At the HSE06+D3 level, AlSBr in P21/m, monoclinic shows a lattice parameter a of 5.787 Å, a b lattice parameter of 3.686 Å, a cell parameter along the c axis of 7.915 Å, a density ρ of 2.733 g cm⁻³, a mean nearest-neighbour (NN) spacing of 2.254 Å and a lattice angle β of the conventional cell of 90.50 °.